Simulation summary

rVV10 run on C2H14F4O5TeZr [P-1, No. 2] finished: shear modulus (Hill average) = 8.39 GPa, Young's modulus (Hill average) = 22.27 GPa, Poisson's ratio (Hill average) = 0.328
PET-MAD-S 1.6 (machine-learned potential) run on radium oxide [P63mc, No. 186] finished: shear modulus (Hill average) = 3.25 GPa, Young's modulus (Hill average) = 9.50 GPa, energy relative to the rocksalt structure = -35.70 meV/atom, Poisson's ratio (Hill average) = 0.463, longitudinal speed of sound in a polycrystal = 2.585 km/s, transverse speed of sound in a polycrystal = 0.678 km/s
SevenNet-0 (machine-learned potential) run on Y2Pt4ZnAl3 [P-4m2, No. 115] finished: shear modulus (Hill average) = 15.58 GPa, Young's modulus (Hill average) = 44.88 GPa, elastic constant C11 = 132.0 GPa, elastic constant C12 = 123.9 GPa, elastic constant C13 = 114.4 GPa, elastic constant C33 = 158.2 GPa
PET-OMAD-S (machine-learned potential) run on Mg2Zn4S5Te [P3, No. 143] finished: shear modulus (Hill average) = 23.53 GPa, Young's modulus (Hill average) = 62.70 GPa, elastic constant C11 = 97.82 GPa, elastic constant C12 = 51.13 GPa, elastic constant C13 = 40.44 GPa, elastic constant C33 = 102.1 GPa
PET-MAD-S 1.6 (machine-learned potential) run on SrPtGa2Si [I4mm, No. 107] finished: shear modulus (Hill average) = 35.68 GPa, Young's modulus (Hill average) = 92.64 GPa, elastic constant C11 = 110.9 GPa, elastic constant C12 = 43.78 GPa, elastic constant C13 = 66.02 GPa, elastic constant C33 = 125.1 GPa
PET-OMAD-S (machine-learned potential) run on Ca3Al2In4 [C2/m] finished: shear modulus (Hill average) = 29.35 GPa, Young's modulus (Hill average) = 72.00 GPa, Poisson's ratio (Hill average) = 0.227, longitudinal speed of sound in a polycrystal = 4.165 km/s, transverse speed of sound in a polycrystal = 2.477 km/s, elastic Debye temperature = 281.4 K
SevenNet-l3i5 (machine-learned potential) run on AgIn5 [I4/mcm, No. 140] finished: shear modulus (Hill average) = 4.07 GPa, Young's modulus (Hill average) = 11.80 GPa, elastic constant C11 = 44.05 GPa, elastic constant C12 = 33.57 GPa, elastic constant C13 = 35.38 GPa, elastic constant C33 = 43.45 GPa
GGA-PBEsol run on barium cuprate [Cmmm, No. 65] finished: shear modulus (Hill average) = 25.70 GPa, Young's modulus (Hill average) = 71.15 GPa, Poisson's ratio (Hill average) = 0.385, longitudinal speed of sound in a polycrystal = 4.593 km/s, transverse speed of sound in a polycrystal = 1.989 km/s, elastic Debye temperature = 271.9 K
PET-OMat-S (machine-learned potential) run on ZrCu4Mg [F-43m] finished: shear modulus (Hill average) = 48.75 GPa, Young's modulus (Hill average) = 127.0 GPa, elastic constant C11 = 154.9 GPa, elastic constant C12 = 83.34 GPa, elastic constant C44 = 59.98 GPa, Poisson's ratio (Hill average) = 0.302
PET-OMat-S (machine-learned potential) run on MnCd2 [P4/mmm, No. 123], on the lattice of MnAl2 finished: shear modulus (Hill average) = 89.66 GPa, Young's modulus (Hill average) = 242.9 GPa, elastic constant C11 = 498.4 GPa, elastic constant C12 = 152.6 GPa, elastic constant C13 = 196.7 GPa, elastic constant C33 = 423.0 GPa
SevenNet-l3i5 (machine-learned potential) run on Ba2MgRhO6 [Fm-3m, No. 225] (remark: not the ground state) finished: shear modulus (Hill average) = 51.03 GPa, Young's modulus (Hill average) = 133.9 GPa, Poisson's ratio (Hill average) = 0.312, longitudinal speed of sound in a polycrystal = 5.561 km/s, transverse speed of sound in a polycrystal = 2.905 km/s, elastic Debye temperature = 404.6 K
MACE-MPA-0 (machine-learned potential) run on Ti3Mo2Cu [P-3m1, No. 164] finished: shear modulus (Hill average) = 47.31 GPa, Young's modulus (Hill average) = 127.8 GPa, elastic constant C11 = 199.4 GPa, elastic constant C12 = 123.2 GPa, elastic constant C13 = 101.1 GPa, elastic constant C33 = 238.1 GPa
PET-MAD-S 1.6 (machine-learned potential) run on Nb2GaAl3 [R-3m] finished: shear modulus (Hill average) = 93.01 GPa, Young's modulus (Hill average) = 229.2 GPa, elastic constant C11 = 269.2 GPa, elastic constant C12 = 76.52 GPa, elastic constant C13 = 81.83 GPa, elastic constant C33 = 265.3 GPa
SevenNet-0 (machine-learned potential) run on CrFe4Rh [F-43m, No. 216] finished: shear modulus (Hill average) = 64.72 GPa, Young's modulus (Hill average) = 170.4 GPa, elastic constant C11 = 236.0 GPa, elastic constant C12 = 113.9 GPa, elastic constant C44 = 67.29 GPa, Poisson's ratio (Hill average) = 0.316
GGA-PBEsol run on CaOF [C2/m, No. 12] finished: shear modulus (Hill average) = 43.38 GPa, Young's modulus (Hill average) = 112.4 GPa, Poisson's ratio (Hill average) = 0.295, longitudinal speed of sound in a polycrystal = 6.806 km/s, transverse speed of sound in a polycrystal = 3.667 km/s
GGA-PBEsol run on Rb2ReF6 [P-3m1, No. 164], on the lattice of K2ReF6 finished: shear modulus (Hill average) = 21.13 GPa, Young's modulus (Hill average) = 55.37 GPa, elastic constant C11 = 76.39 GPa, elastic constant C12 = 36.08 GPa, elastic constant C13 = 36.54 GPa, elastic constant C33 = 67.22 GPa
PET-OMat-S (machine-learned potential) run on CoNi2Hg [P4/mmm, No. 123], on the lattice of CoNi2Zn finished: shear modulus (Hill average) = 98.92 GPa, Young's modulus (Hill average) = 268.3 GPa, elastic constant C11 = 534.9 GPa, elastic constant C12 = 205.6 GPa, elastic constant C13 = 261.4 GPa, elastic constant C33 = 333.4 GPa
MACE-MPA-0 (machine-learned potential) run on Nb4Mn4Ni4Tl3Ga [P-43m, No. 215], on the lattice of Nb4Mn4Ni4Al3Ga finished: shear modulus (Hill average) = 80.93 GPa, Young's modulus (Hill average) = 217.2 GPa, elastic constant C11 = 292.3 GPa, elastic constant C12 = 197.4 GPa, elastic constant C44 = 115.8 GPa, Poisson's ratio (Hill average) = 0.342
PET-OMat-S (machine-learned potential) run on Hf3Pt [Cmcm] finished: shear modulus (Hill average) = 33.43 GPa, Young's modulus (Hill average) = 92.16 GPa, Poisson's ratio (Hill average) = 0.379, longitudinal speed of sound in a polycrystal = 3.418 km/s, transverse speed of sound in a polycrystal = 1.511 km/s, elastic Debye temperature = 184.9 K
CHGNet 0.3.0 (machine-learned potential) run on KYS2 [R-3m, No. 166], on the lattice of KLaS2 finished: shear modulus (Hill average) = 9.21 GPa, Young's modulus (Hill average) = 23.60 GPa, elastic constant C11 = 40.69 GPa, elastic constant C12 = 14.56 GPa, elastic constant C13 = 8.39 GPa, elastic constant C33 = 24.59 GPa
PET-OMat-S (machine-learned potential) run on Ca6Cd2N [Fm-3m] finished: shear modulus (Hill average) = 12.97 GPa, Young's modulus (Hill average) = 33.79 GPa, elastic constant C11 = 36.86 GPa, elastic constant C12 = 24.40 GPa, elastic constant C44 = 21.09 GPa, Poisson's ratio (Hill average) = 0.303
MACE-MPA-0 (machine-learned potential) run on BaTaRhO6 [P312, No. 149] finished: shear modulus (Hill average) = 30.90 GPa, Young's modulus (Hill average) = 82.02 GPa, elastic constant C11 = 149.3 GPa, elastic constant C12 = 74.45 GPa, elastic constant C13 = 49.23 GPa, elastic constant C33 = 95.67 GPa
MACE-MPA-0 (machine-learned potential) run on Mn2Ag3 [I4/mmm, No. 139] (remark: not the ground state) finished: shear modulus (Hill average) = 22.07 GPa, Young's modulus (Hill average) = 61.24 GPa, elastic constant C11 = 95.72 GPa, elastic constant C12 = 94.78 GPa, elastic constant C13 = 82.01 GPa, elastic constant C33 = 108.9 GPa
PET-OMat-S (machine-learned potential) run on ZrNb3Co [R3m, No. 160] finished: shear modulus (Hill average) = 39.51 GPa, Young's modulus (Hill average) = 108.9 GPa, elastic constant C11 = 199.3 GPa, elastic constant C12 = 124.5 GPa, elastic constant C13 = 123.3 GPa, elastic constant C33 = 198.9 GPa